Computed values

Task: estimate the r2SCAN result for a dilute B solute in Hf4Zr3N8 in C2/m.
Answer: ΔH_sol(B on N site) 1.28 eV, solution energy of B on the N site at saturation 2.84 eV and misfit volume of substitutional boron on the nitrogen sublattice 5.6 Å3